Calculated properties

W8Co [I4/mmm] was studied in PBEsol+DMFT, where its maximum long-time d-shell magnetic moment in the paramagnetic phase equals 1.061 μ_B, its largest instantaneous d-electron local moment equals 1.690 μ_B and its quasiparticle mass renormalisation equals 1.833.